compound; space group; functional; cohesive energy per atom with spin-orbit coupling (SOC) [eV per atom]; observed
Mg₂O₇Ta₂; P1̄; DFT-r2SCAN; 6.56; -
magnesium tantalate; P321; DFT-r2SCAN; 6.87; -
tantalum dioxyfluoride; Imma; DFT-r2SCAN; 6.76; -
P₂PtS₆; C2; r²SCAN+rVV10; 3.74; -
F₆HfZn; Fm3̄m; DFT-r2SCAN; 5.10; -
Ca3WN4; Pmn21; DFT-r2SCAN; 5.40; -
Li16Ta2ON8; R-3; DFT-r2SCAN; 4.07; -
La4IrO7; C2/m; DFT-r2SCAN; 6.62; -
hafnium oxysulfate; Pnma; DFT-r2SCAN; 5.73; -
tantalum pentoxide; Pbam; DFT-r2SCAN; 7.15; Ta2O5 (phase not stated): cohesive energy = 7.16 eV per atom (atomization enthalpy at 298 K, from measured heats, thermochemical cycle)
Y2HfO5; Pnma; DFT-r2SCAN; 7.39; -
O₇Sc₃Ta; C222₁; DFT-r2SCAN; 7.14; -